Calculated properties

| Formula | Symmetry | System | Theory | Remark | Result |
|---|---|---|---|---|---|
| Mo(110) clean surface | - | reaction B2H6 → H* + B2H5* (dissociative adsorption), 1.12 nm² supercell | RPBE//r2SCAN+rVV10 | not checked against measurements | E_ads before reaction (negative = bound) -0.50 eV; reaction energy relative to the separated reactants -1.14 eV |
| HfZrO4 | Pc | W on Hf's site, polar orthorhombic phase, Hf and Zr in alternate (001) planes, charge 0, spin 1, about C1 symmetry, nucleus: Zr with 7 O at 2.04 to 2.26 Å, 3.44 Å from the atom with the most spin | r2SCAN on HSE06 geometries | not checked against measurements | ⁹¹Zr quadrupole coupling constant CQ 20.1 MHz |
| NH2O⁻ attack in aqueous solution that breaks the Si–Si bond of Si(OH)2-Si on a (100)-type edge of a ten-atom silicon cage passivated with hydrogen | - | 3 additional explicit H₂O, etchant at 1 mol L⁻¹, associative reaction path | ωB97M-V/C-PCM//B3LYP-D4 | this method missed its lab check; in ωB97M-V/SMD it lies below a neighboring minimum, so is no barrier from that side | free energy of the Si–Si cleavage transition state TS2 at 25 °C relative to the reactants at infinite separation -25.6 kJ mol⁻¹ |
| tetragonal copper dialuminide | I4/mcm | randomly distributed Sn_Al substitutional defects, Al-site fraction 9%, overall site fraction 6.2/100 | PBEsol | - | DOS at EF 0.32 states/(eV atom) |
| hydroxylated m-HfO2(-111) (2.3 terminal OH and 2.3 μ-OH per nm²) | - | band of the bend of OH bonded to Hf (one mode per cell) at the reacting site after the step O-H* + RuCp2 → O-Ru(C5H5)* + CpH, 1.3 nm² surface cell | rev-vdW-DF2 | not checked against measurements; the product may have lower forms | infrared band strength per cell for out-of-plane polarisation 5.1 km/mol |
| the gas-phase dissociative ionization e⁻ + Me2S2 → SMe⁺ (rearranged) + SMe + 2 e⁻ | - | parent molecule: dimethyl disulfide | r2SCAN-D4//ωB97X-D3(BJ) | not checked against measurements | minimum energy thermochemically required for the reaction at 0 K 10.62 eV |
| Pd at the coincidence interface of Ir(111) with Ti-terminated TiN(111) | - | one solute atom per 1.02 nm², matched at 16:13 surface cells, rotated by 13.9°, TiN strained by 0.8% and 0.8% | r2SCAN | not checked against measurements; an idealized interface, with no sites tried inside the TiN; the conductor would break within itself first | free-surface segregation energy of a solute from a substitutional site in bulk Ir to the TiN fracture surface (negative if bound) -1.13 eV |
| clean Si(111)-(2×2) with adatoms | - | reaction GeH3CH3(g) → GeH2CH3* + H* (dissociative adsorption; GeH2CH3 goes to the Si rest atom and H to the Si adatom) at an adatom and the nearest rest atom (bare Si and bare Si), 1.54 nm² supercell | transition-state theory on r2SCAN+rVV10 | this method missed its lab check on barriers | common logarithm of the barrier-crossing frequency per free site, in s⁻¹, from the gas at 1 Torr and 400 °C -1.4; common logarithm of the barrier-crossing frequency per free site, in s⁻¹, from the gas at 1 Torr and 600 °C -0.5; common logarithm of the barrier-crossing frequency per free site, in s⁻¹, from the gas at 1 Torr and 800 °C 0.1; common logarithm of the barrier-crossing frequency per free site, in s⁻¹, from the gas at 1 Torr and 1000 °C 0.5; log10 of the rate coefficient in s⁻¹ for crossing the barrier out of the adsorbed state at 400 °C 6.5; log10 of the rate coefficient in s⁻¹ for crossing the barrier out of the adsorbed state at 600 °C 7.7 |
| amorphous indium gallium zinc oxide with an atomic ratio of In:Ga:Zn = 2:1:3 | - | O atom (neighbours Ga at 1.91 Å (which has 4 O), Zn at 1.96 Å (4 O), Zn at 2.04 Å (4 O), Zn at 2.07 Å (4 O); 2.21 Å from the defect) at an O vacancy (charge +2; the missing O was bonded to 2 Ga and 2 Zn; nearest metals Ga at 2.1 Å, Zn at 2.2 Å, Zn at 2.4 Å, Ga at 2.4 Å and Zn at 3.2 Å) | HSE06 ΔSCF on r2SCAN geometries | not checked against measurements; a learned potential made the glass; without the cell's charged background, about 0.2 eV higher per unit of positive charge | O 1s core-level binding energy shift relative to the O average in the defect-free film 0.42 eV |
| homogeneous gas reaction of Pt(CH3)2(CO)2 with N2O yielding PtO(CH3)2(CO)2 and N2 by transfer of an oxygen atom | - | - | transition-state theory with Eckart tunneling on CCSD(T)//ωB97X-D3(BJ) | the same calculation in ωB97M-V missed its lab check on rates; a far lower saddle may exist; its basis overbinds saddles with such heavy atoms, so the barrier is probably too low | log₁₀ of the second-order rate constant (cm³ molecule⁻¹ s⁻¹) in the infinite-pressure limit at 100 °C -41.1; log₁₀ of the second-order rate constant (cm³ molecule⁻¹ s⁻¹) in the infinite-pressure limit at 200 °C -35.1; log₁₀ of the second-order rate constant (cm³ molecule⁻¹ s⁻¹) in the infinite-pressure limit at 300 °C -31.1; log₁₀ of the second-order rate constant (cm³ molecule⁻¹ s⁻¹) in the infinite-pressure limit at 400 °C -28.3 |
| bixbyite indium sesquioxide | - | F_{i}–Mo_{In} center, charge 0, spin 1, on the In site with 6 O at a mean 2.19 Å, about C1 symmetry, nucleus: Mo with 6 O at 1.96 to 2.17 Å and 1 F at 2.07 Å, part of the defect and with the most spin | PBEsol on HSE06 geometries | not checked against measurements | ⁹⁵Mo nuclear quadrupole coupling constant -3.95 MHz |
| α-AlF3(01-12) at its sixfold-coordinated site | - | reaction Al(C2H5)2* + F* → Al vacancy + AlF(C2H5)2(g) at a top Al atom (originally bonded to 6 F), 1.92 nm² supercell | ωB97M-V//r2SCAN+rVV10 | not checked against measurements; a state may be metastable | desorption energy (E_des) of the etch product 3.92 eV |